Computed values

potassium antimonide [P63/mmc, #194] | r2SCAN+rVV10 | stiffness matrix element C11: 28.1 GPa | stiffness matrix element C12: 11.5 GPa | stiffness matrix element C13: 3.9 GPa | stiffness matrix element C33: 30.6 GPa | stiffness matrix element C44: 5.2 GPa
Sc2PtGa [P21/m, #11] | r2SCAN | stiffness matrix element C46: -0.4 GPa